| Crystal | System | Method | Remark | Result |
|---|---|---|---|---|
| OH/H-terminated Ge(100)-(2×1), one of each per dimer, with all OH groups on the same side of the dimer row | reaction O-H* + Ti(OiPr)4 → O-Ti(OiPr)3* + iPrOH (first ligand exchange), 1.28 nm² surface cell | RPBE//r2SCAN+rVV10 | r2SCAN+rVV10 missed its lab check on barriers | overall barrier height, largest energy difference between any state and a later, higher one, counting desorption 1.02 eV |
| fluorine-terminated m-HfO2(-111) with a F surface density of 18.3 nm⁻² | ligand transfer F* + AlCl(CH3)2 → CH3* + AlFCl(CH3), which hands CH3 to a top Hf atom (originally bonded to 5 F and 3 O; already with 1 CH3 in place of as many F), 1.31 nm² surface cell | rev-vdW-DF2//r2SCAN+rVV10 | r2SCAN+rVV10 missed its lab check on barriers; a higher saddle may lie on the way; a lower path may exist; a surface atom is also pulled from its site; the barrier may be largely the molecule's release from another site; the product has a lower form; the starting surface has a lower form; the surface is metastable, as it has a lower form; this method's largest rise lies between other states | maximum energy climb along the path through desorption, from any state to a later one 2.09 eV |
| hydroxylated α-cristobalite SiO2(101) (4.9 OH/nm², single silanols) | etch step (*O)3SiCl + HF(g) + H2O(g) → (*O)2SiClF + *OH + H2O(g) (HF breaking the Si-O back bond, with H2O as the proton's relay), 1.63 nm² surface cell | HSE06-D3(BJ)//r2SCAN+rVV10 with a CCSD(T) cluster correction | r2SCAN+rVV10 missed its lab check on barriers; a better way to the gas may need less; a higher saddle may lie on the way; a lower path may exist | overall activation barrier including desorption (largest uphill energy difference from any state to a later one) 1.74 eV |
| N penetration into W(110) | adsorbed nitrogen at 5.3 atoms per nm² (3 per cell), only the most loosely bound atom leaving the adlayer, from its most favorable surface site to its most favorable site at most 2.15 Å below the surface | BEEF-vdW on rescaled rev-vdW-DF2 geometries | not checked against measurements | overall activation barrier Ea (not ZPE-corrected) 2.80 eV |